Simulation summary

amorphous SiO₂ (4.1 OH per nm²) that has undergone O-H* + MoOF₄ → O-MoOF₃* + HF, reaction MoOF3* + H2 → MoHF3(OH)*, supercell area 1.45 nm², p_gas = 10 Pa / transition-state theory on HSE06-D3(BJ)//r²SCAN+rVV10 (remark: not checked against measurements; one patch of a glass that a learned potential made; the product can fall back, so it assumes a further step that takes 1 s; the slab has a lower form; with estimated vibrations) / lg(r_net / s⁻¹) per site, competing pathways excluded, T = 150 °C: -27.3 / lg(r_net / s⁻¹) per site, competing pathways excluded, T = 250 °C: -24.3 / lg(r_net / s⁻¹) per site, competing pathways excluded, T = 350 °C: -22.3 / lg(r_net / s⁻¹) per site, competing pathways excluded, T = 450 °C: -20.8